First-principles data

Formula & Space group & System & Theory & Remark & E$_{form}$ [eV/atom] & expt. \\
\hline
ZrS2 & P63mc & - & PBE+D3(BJ) & - & -1.7 & ZrS2 (hexagonal, P-3m1): formation enthalpy -577.4 kJ/mol (298 K) \\
rhombohedral GeSb$_{2}$Se$_{4}$ & #160 & atomically thin sheet, 1 monolayer & rev-vdW-DF2 & - & -0.2 & - \\
FeB-type SiTi & #62 & - & GGA-PBE & doubtful: it includes the strain energy of another functional's geometry & -0.7 & formation enthalpy -39.2 kcal/mol, or -0.85 eV/atom (298 K) \\
trigonal Sc-Ni-Al compound Sc$_{2}$NiAl$_{3}$ & #164 & - & rSCAN & doubtful: it includes the strain energy of another functional's geometry & -0.4 & - \\
FeB-type NiY & - & - & MACE-MPA-0 (machine-learned potential) & - & -0.4 & - \\
GeSi3O8 & Pmmm & - & SevenNet-0 (machine-learned potential) & - & -2.4 & - \\
tetragonal molybdenum oxide (MoO$_{3}$) & #129 & - & GGA-PBE & - & -2.0 & MoO3 (molybdite, Pnma): formation enthalpy -745.2 kJ/mol (298 K) \\
monoclinic SSe$_{3}$Zr$_{2}$ & #8 & atomically thin sheet, 1 monolayer & revTPSS & doubtful: it includes the strain energy of another functional's geometry & -1.4 & - \\
monoclinic GeSi$_{3}$ & #12 & - & PET-MAD-S 1.6 (machine-learned potential) & - & 0.0 & - \\
rhombohedral GeMg$_{2}$O$_{6}$Si & #146 & - & GGA-PBE & - & -2.3 & - \\
orthorhombic Fe-Ni compound Fe$_{5}$Ni & #65 & - & SevenNet-l3i5 (machine-learned potential) & - & 0.0 & - \\
tetragonal scandium yttrium nitride (ScYN$_{2}$) & #123 & - & r²SCAN & doubtful: it includes the strain energy of another functional's geometry & -2.0 & - \\
WMo2S6 & Cm & - & vdW-DF-cx & doubtful: it includes the strain energy of another functional's geometry & -1.0 & - \\
orthorhombic GePt$_{2}$Si & #51 & - & GGA-PBEsol & - & -0.5 & - \\
monoclinic yttrium scandium indium nitride (YSc$_{4}$In$_{2}$N$_{7}$) & #8 & - & GGA-PBEsol & - & -1.4 & - \\
tetragonal barium calcium hafnium oxide (BaCaHf$_{2}$O$_{6}$) & #121 & - & GGA-PBEsol & - & -3.4 & - \\
cubic InSc$_{3}$ & - & - & PET-MAD-S 1.6 (machine-learned potential) & - & -0.3 & - \\
TaNbN2 & P-6m2 & - & PET-OMAD-S (machine-learned potential) & - & -1.4 & - \\
orthorhombic Li-La-In-Ga compound Li$_{2}$La$_{2}$In$_{11}$Ga & #42 & - & GGA-PBEsol & - & -0.3 & - \\
rhombohedral scandium aluminum oxide (ScAlO$_{3}$) & #155 & - & GGA-PBE & - & -3.2 & - \\
monoclinic Ge$_{2}$HfN$_{8}$Si$_{3}$ & #6 & - & PET-MAD-S 1.6+D3(BJ) (machine-learned potential) & - & -0.9 & - \\
3R-MoS2 & R3m & - & r2SCAN+D3(BJ) & - & -1.1 & MoS2 (hexagonal, P63/mmc): formation enthalpy -275.7 kJ/mol (298 K) \\
trigonal CGe$_{3}$Si$_{4}$ & #156 & - & AM05 & doubtful: it includes the strain energy of another functional's geometry & 0.3 & - \\
monoclinic AsAuCu$_{2}$S$_{3}$Se & #8 & - & GGA-PBE & - & -0.1 & - \\